Computed values

1. Ga₂Ca₃P₄ (C2/c): r²SCAN electron Fröhlich coupling constant 0.890, e⁻ polaron binding energy 30 meV, polaron mass for electrons 0.53 m₀, Fröhlich α (holes) 0.744, hole polaron binding energy 26 meV, hole-polaron mass m_pol 0.39 m₀
2. rosiaite-type calcium metaantimonate: r²SCAN electron Fröhlich coupling constant 1.77, e⁻ polaron binding energy 120 meV, polaron mass for electrons 0.58 m₀, Fröhlich α (holes) 5.52, average longitudinal optical (LO) phonon energy 66 meV
3. AlGa₂ScO₆ (C2/c): r²SCAN electron Fröhlich coupling constant 1.58, e⁻ polaron binding energy 128 meV, polaron mass for electrons 0.53 m₀, Fröhlich α (holes) 4.10, hole polaron binding energy 345 meV, average longitudinal optical (LO) phonon energy 79 meV
4. WPb₂O₅ (C2/m): r²SCAN electron Fröhlich coupling constant 4.28, e⁻ polaron binding energy 146 meV, Fröhlich α (holes) 6.92, average longitudinal optical (LO) phonon energy 32 meV